Simulation summary

When rock-salt magnesium sulfide [Fm-3m, #225] (+1% isotropic strain within the (001) plane) is calculated with PBE, the conduction-band effective mass is 0.35 mₑ.